Simulation summary

| Crystal | Space group | Theory | D$_{calc}$ [g/cm3] | Energy relative to competing phases [meV/atom] |
|---|---|---|---|---|
| Be1 Ga23 Nb5 O48 P1 | Cm, #8 | r2SCANh | 5.54 | 54 |